Calculated properties

r²SCAN + harmonic transition-state theory gives H hopping between interstitial positions in niobium subnitride in P-31m, no. 162 (tunnelling ignored, direction of most rapid transport, along the (001) planes) (remark: not checked against measurements; reaching this path from the most stable site may cost more) a common logarithm of the diffusion constant in m² s⁻¹ at 100 °C of -14.2, a common logarithm of the diffusion constant in m² s⁻¹ at 400 °C of -10.7, a common logarithm of the diffusion constant in m² s⁻¹ at 800 °C of -9.1, a diffusion activation energy Q (from the slope of the Arrhenius plot at 400 °C) of 0.57 eV and a log₁₀[D₀/(m² s⁻¹)] at 400 °C of -6.4.
r²SCAN+rVV10 + harmonic transition-state theory on rescaled r²SCAN geometries and vibrations gives B hopping between interstitial positions in titanium trialuminide in I4/mmm, no. 139 (in the (001) plane, along the fastest axis) (remark: not checked against measurements) a common logarithm of the diffusion constant in m² s⁻¹ at 100 °C of -25.9, a common logarithm of the diffusion constant in m² s⁻¹ at 400 °C of -17.1, a common logarithm of the diffusion constant in m² s⁻¹ at 800 °C of -13.1, a diffusion activation energy Q (from the slope of the Arrhenius plot at 400 °C) of 1.45 eV and a log₁₀[D₀/(m² s⁻¹)] at 400 °C of -6.3.
r²SCAN+rVV10 + harmonic transition-state theory on rescaled r²SCAN geometries and vibrations predicts that O hopping between interstitial positions in Ni2Al3 in P-3m1, no. 164 (transport along [001], the axis of lowest mobility) (remark: not checked against measurements; a lower path may have been missed; reaching this path from the most stable site may cost more) has a common logarithm of the diffusion constant in m² s⁻¹ at 100 °C of -52.5, a common logarithm of the diffusion constant in m² s⁻¹ at 400 °C of -31.9, a common logarithm of the diffusion constant in m² s⁻¹ at 800 °C of -22.4, a diffusion activation energy Q (from the slope of the Arrhenius plot at 400 °C) of 3.42 eV and a log₁₀[D₀/(m² s⁻¹)] at 400 °C of -6.3.
r²SCAN+rVV10 + harmonic transition-state theory on rescaled r²SCAN geometries and vibrations gives He hopping between interstitial positions in titanium disilicide in Fddd, no. 70 (a < b < c, along [001], the fastest diffusion direction) (remark: not checked against measurements; most of the impurity would be trapped at vacancies, so a measured diffusivity would be lower) a common logarithm of the diffusion constant in m² s⁻¹ at 100 °C of -9.8, a common logarithm of the diffusion constant in m² s⁻¹ at 400 °C of -8.3, a common logarithm of the diffusion constant in m² s⁻¹ at 800 °C of -7.5, a diffusion activation energy Q (from the slope of the Arrhenius plot at 400 °C) of 0.26 eV and a log₁₀[D₀/(m² s⁻¹)] at 400 °C of -6.3.